* GeH4 adsorbed on bare Ru(0001), coverage 0.99 per nm², reacted: split into GeH (on Ru) and 3 × H (on Ru), 3 Ge-H bonds opened: vdW-DF2 shortest bond from adsorbate Ge to surface Ru 2.51 Å